Calculated properties

[DFT-r2SCAN] trigonal NaLi2YBi2 [P-3m1]: principal component of the electric field gradient at the sodium site = -0.19 ×10²¹ V/m², quadrupole asymmetry parameter for sodium = 0.00, magnitude of the Na quadrupole coupling constant = 0.477 MHz, highest-frequency Na NQR line = 0.238 MHz, principal component of the electric field gradient at the lithium site = 0.048 ×10²¹ V/m², quadrupole asymmetry parameter for lithium = 0.00
[r2SCAN+rVV10] trigonal CsSrBiBr6 [P312]: principal component of the electric field gradient at the cesium site = 0.017 ×10²¹ V/m², quadrupole asymmetry parameter for cesium = 0.00, magnitude of the Cs quadrupole coupling constant = 0.0014 MHz, highest-frequency Cs NQR line = 0.0003 MHz, principal component of the electric field gradient at the strontium site = 0.91 ×10²¹ V/m², quadrupole asymmetry parameter for strontium = 0.00
[DFT-r2SCAN] cubic PuNi4Au [F-43m]: principal component of the electric field gradient at the nickel site = -2.35 ×10²¹ V/m², quadrupole asymmetry parameter for nickel = 0.03, magnitude of the Ni quadrupole coupling constant = 9.21 MHz, highest-frequency Ni NQR line = 4.61 MHz
[DFT-r2SCAN] NiRu3As6P2 [P2/m]: principal component of the electric field gradient at the nickel site = 2.30 ×10²¹ V/m², quadrupole asymmetry parameter for nickel = 0.78, magnitude of the Ni quadrupole coupling constant = 9.01 MHz, highest-frequency Ni NQR line = 4.94 MHz, principal component of the electric field gradient at the phosphorus site = -7.97 ×10²¹ V/m², quadrupole asymmetry parameter for phosphorus = 0.02
[r2SCAN+rVV10] monoclinic Rb2NaZn2H5C4O14 [P2_1/c]: principal component of the electric field gradient at the rubidium site = -4.05 ×10²¹ V/m², quadrupole asymmetry parameter for rubidium = 0.87, magnitude of the Rb quadrupole coupling constant = 13.1 MHz, highest-frequency Rb NQR line = 7.30 MHz, principal component of the electric field gradient at the sodium site = 1.82 ×10²¹ V/m², quadrupole asymmetry parameter for sodium = 0.41
[DFT-r2SCAN] monoclinic SrGaOsO5 [C2/c]: principal component of the electric field gradient at the strontium site = 10.1 ×10²¹ V/m², quadrupole asymmetry parameter for strontium = 0.37, magnitude of the Sr quadrupole coupling constant = 74.3 MHz, highest-frequency Sr NQR line = 12.2 MHz, principal component of the electric field gradient at the gallium site = 2.45 ×10²¹ V/m², quadrupole asymmetry parameter for gallium = 0.03
[DFT-r2SCAN] orthorhombic La4Ir2Sn [Cmcm]: principal component of the electric field gradient at the tin site = -11.7 ×10²¹ V/m², quadrupole asymmetry parameter for tin = 0.42
[DFT-r2SCAN] monoclinic Ca2NiGe2 [C2/m]: principal component of the electric field gradient at the nickel site = 2.38 ×10²¹ V/m², quadrupole asymmetry parameter for nickel = 0.17, magnitude of the Ni quadrupole coupling constant = 9.32 MHz, highest-frequency Ni NQR line = 4.68 MHz